{"compound": "wurtzite ZnO", "space_group": "P63mc", "method": "HSE", "calculated largest gap near E_F [eV]": 2.514, "calculated energy of the lowest unoccupied state relative to the highest occupied state [eV]": 2.514, "expt.": "band gap 3.3 eV (298 K)"}
{"compound": "CuO2", "space_group": "R-3m", "system": "two-dimensional structure, number of layers: 4", "method": "rev-vdW-DF2", "cleavage energy E_cl [J/m2]": 0.51}
{"compound": "(010) Pb3SSe2 surface", "space_group": "P21/m", "system": "6.4 Å thick film", "method": "TASK", "ionization energy [eV]": 4.57}
{"compound": "LaIrGeN", "system": "slab cut parallel to the (100) plane, ≈10-Å-thick layer, indices in the ordered crystal's lattice basis", "method": "HSE", "workfunction [eV]": 3.29}